Simulation summary

## CsKH<sub>2</sub>I<sub>4</sub> (I422, no. 97)
SOGGA11-X results
calculated minimum direct energy gap: 6.002 eV

## Sc2InAl2N5 (R-3m)
DFT (PBEsol) results
remark: doubtful: the k-mesh, or the interpolation on it, may be too coarse
average lattice thermal conductivity at room temperature: 11.09 W/m-K
κ<sub>L</sub> along the c axis at room temperature: 6.151 W/m-K
average κ<sub>L</sub> at room temperature (isotopically pure): 11.10 W/m-K

## monoclinic Cu2GeS3 (Cc), +1.5% biaxial strain in the (001) plane
DFT (r2SCAN) results
cell parameter a: 6.519 angstrom
unit-cell edge length b: 11.38 angstrom
c lattice constant: 6.398 angstrom
crystal density: 4.393 g/cm³
mean NN distance: 2.262 angstrom
shortest Ge nearest-neighbour distance: 2.223 angstrom
experimental value: Cu2GeS3 (Cc): a = 5.3 Å (on the paper's own axes); unstrained Cu2GeS3 (Cc): density 4.36 g/cm³

## monoclinic Ge5SSeTe3 (Cm), +1% biaxial strain in the (001) plane
DFT (PBEsol) results
lowest ω<sub>opt</sub>(Γ) (< 0 if imaginary): 40.67 cm⁻¹

## PdAu<sub>2</sub>In (P4/mmm, no. 123)
PET-OMAD-S (machine-learned potential) results
volume: 16.9 Å^3/atom

## Ba<sub>6</sub>S<sub>5</sub>Te (C2/m, no. 12)
hybrid DFT (HSE06) results
calculated E<sub>gap</sub>: 2.83 eV

## CdBePH (P3m1, no. 156)
PET-OMAD-S (machine-learned potential) results
G<sub>Hill</sub>: 23.20 GPa
modulus of elasticity (Hill average): 61.59 GPa
C<sub>11</sub>: 143.7 GPa
C<sub>12</sub>: 67.32 GPa
C<sub>13</sub>: 39.12 GPa
C<sub>33</sub>: 50.64 GPa

## SiSn (Pmma, no. 51)
DFT-LDA results
volume: 26.0 Å^3/atom

## CaCu<sub>2</sub>AgZn<sub>2</sub> (P-3m1, no. 164)
hybrid DFT (HSE06) results
mean density of states in a window of roughly ±0.2 eV centred on E<sub>F</sub>: 0.296 states/eV per atom
G<sub>Hill</sub>: 31.49 GPa
modulus of elasticity (Hill average): 80.30 GPa
C<sub>11</sub>: 130.9 GPa
C<sub>12</sub>: 49.66 GPa
C<sub>13</sub>: 34.90 GPa

## MgCu<sub>2</sub>Sn (P4/mmm, no. 123)
PET-OMAD-S (machine-learned potential) results
C<sub>44</sub>: 31.12 GPa
Poisson's ratio (Voigt–Reuss–Hill average): 0.337
longitudinal wave velocity of the polycrystalline aggregate: 4.165 km s⁻¹
polycrystalline shear wave velocity: 2.066 km s⁻¹
Debye characteristic temperature from elastic data: 274.8 K

## Zr<sub>3</sub>Cu<sub>2</sub> (I4/mmm, no. 139)
DFT (PBEsol) results
remark: without LO-TO splitting
highest phonon wavenumber at q = 0 (without LO–TO splitting): 230 cm⁻¹

## CoAuSn<sub>4</sub> (P4/mmm, no. 123)
hybrid DFT (HSE06) results
bulk modulus B<sub>0</sub>: 86 GPa